Calculated properties

With DFT (LDA), we obtain for tetragonal VCoNi$_2$ (P4/mmm) (remark: doubtful: it includes the strain energy of another functional's geometry) a VCo$_3$–VNi$_3$ mixing energy (Pm$\bar{3}$m endmembers as reference) of -44.98 meV/atom.
Calculations on V2CoNi5 (I4/mmm) with BEEF-vdW (remark: doubtful: it includes the strain energy of another functional's geometry) yield a VCo$_3$–VNi$_3$ mixing energy (Pm$\bar{3}$m endmembers as reference) of -17.74 meV/atom.
Calculations on tetragonal V$_2$Co$_5$Ni (I4/mmm) with RPA@PBEsol (remark: doubtful: it includes the strain energy of another functional's geometry) yield a VCo$_3$–VNi$_3$ mixing energy (Pm$\bar{3}$m endmembers as reference) of -19.98 meV/atom.